Computed values

clean Ru(0001) surface, surface Ru atom (bonded to 9 Ru, and to Cl of the adsorbate; level with the adsorbate-free surface's top heavy atom; one of 5 alike) beside reacted Si(nPr)Cl3 (split into C3H7Cl2Si (on Ru) and Cl (on Ru)), surface coverage 0.99 nm⁻² by r²SCAN ΔSCF on r²SCAN+rVV10 geometries (remark: its lab check passed, but had no case like this; other products may be lower) => core-level Ru 3d5/2 binding energy (from the Fermi level, calibrated to one measured line) 279.73 eV, core-level Ru 3d5/2 binding-energy shift (relative to the substrate's own line) -0.26 eV, initial-state part of the Ru 3d5/2 shift (relative to the substrate's own line) -0.20 eV, final-state (screening) part of the Ru 3d5/2 shift (relative to the substrate's own line) -0.06 eV